Computed values

the Sb2Te2S (0001) surface in R-3m, rhombohedral was studied in r2SCAN+rVV10, where its ionization potential equals 5.01 eV.
the Ca2Ba3Si2N6 (11-1) surface in C2/c, monoclinic was studied in DFT (r2SCAN), where its ionization potential equals 1.94 eV.
The (001) surface of MnSb2F12 in P-1 was studied in r2SCAN+rVV10, where its ionization potential equals 8.41 eV.
Within r2SCAN+rVV10, the (001) surface of GaAsSe in Pnma is found to have an ionization potential of 5.46 eV.
The (0001) surface of BaAl2Sb2O7 in R32 was studied in DFT (r2SCAN), where its ionization potential equals 4.84 eV.
Within DFT (r2SCAN), the BaLi2SiTe4 (100) surface in I-42m, tetragonal is found to have an ionization potential of 5.69 eV.
Within DFT (r2SCAN), the B-Ta2O5 (111) surface is found to have an ionization potential of 7.62 eV.
the cubic antiperovskite Sr3AsN (110) surface was studied in DFT (r2SCAN), where its ionization potential equals 1.73 eV.
the rhombohedral Bi2Te3 (0001) surface in R-3m, rhombohedral was studied in r2SCAN+rVV10, where its ionization potential equals 5.66 eV. When Bi2Te3 (R-3m) is measured, the ionisation energy is 5.3 eV (photoemission threshold).
Within DFT (r2SCAN), the scheelite-type TcAgO4 (112) surface in I4_1/a, tetragonal is found to have an ionization potential of 7.27 eV.
The (112) surface of EuAgF4 in I41/amd was studied in DFT (r2SCAN), where its ionization potential equals 6.44 eV.
the AlRbP (001) surface in C2/m, monoclinic was studied in DFT (r2SCAN), where its ionization potential equals 1.07 eV.
Within DFT (r2SCAN), the cryolite-type ScNa3Cl6 (010) surface is found to have an ionization potential of 7.64 eV.
Within DFT (r2SCAN), the (011) surface of farringtonite Mg3(PO4)2 in P21/c is found to have an ionization potential of 7.22 eV.
Within DFT (r2SCAN), the ZnNaP (001) surface in P4/nmm, tetragonal is found to have an ionization potential of 2.40 eV.
Within r2SCAN+rVV10, the (010) surface of Ba(C6H4O2N)(NO3) in P-1 is found to have an ionization potential of 7.30 eV.
Within DFT (r2SCAN), a (010) slab of manganocolumbite (Nb2MnO6) is found to have an ionization potential of 5.78 eV.
the VNbF6 (01-12) surface in R-3, rhombohedral was studied in r2SCAN+rVV10, where its ionization potential equals 4.49 eV.
the GaSiO3 (10-11) surface in P-31m, trigonal was studied in r2SCAN+rVV10, where its ionization potential equals 7.22 eV.
the Y2Se3 (100) surface in Fddd, orthorhombic was studied in r2SCAN+rVV10, where its ionization potential equals 5.47 eV.
the RuMgLaSrO6 (010) surface in Pc, monoclinic was studied in DFT (r2SCAN), where its ionization potential equals 5.09 eV.
the AuBaO2 (110) surface in C2/m, monoclinic was studied in DFT (r2SCAN), where its ionization potential equals 2.72 eV.
the ordered Hg0.2Cd0.8S (11-20) surface in R3m, rhombohedral was studied in r2SCAN+rVV10, where its ionization potential equals 6.08 eV.
The (100) surface of Ag4(SO4)Te in P213 was studied in DFT (r2SCAN), where its ionization potential equals 6.20 eV.
the TaK3Te4 (100) surface in I-43m, cubic was studied in r2SCAN+rVV10, where its ionization potential equals 5.28 eV.
the Mo2Na2O7 (001) surface in Cmce, orthorhombic was studied in DFT (r2SCAN), where its ionization potential equals 7.09 eV.
the MnZn3S4 (11-20) surface in P3m1, trigonal was studied in r2SCAN+rVV10, where its ionization potential equals 6.06 eV.
The (010) surface of Sr2Fe(CN)2 in Ibam (no spin) was studied in DFT (r2SCAN), where its ionization potential equals 1.17 eV.
Within DFT (r2SCAN), the (001) surface of KGe3As3 in Pnma is found to have an ionization potential of 3.32 eV.
the Ga2Te5 (110) surface in I4/m, tetragonal was studied in r2SCAN+rVV10, where its ionization potential equals 5.18 eV.
Within r2SCAN+rVV10, the Al2MgSiN4 (102) surface in I-42m, tetragonal is found to have an ionization potential of 5.21 eV.
the Na4MgS6C6N6 (10-10) surface in P-31c, trigonal was studied in DFT (r2SCAN), where its ionization potential equals 6.51 eV.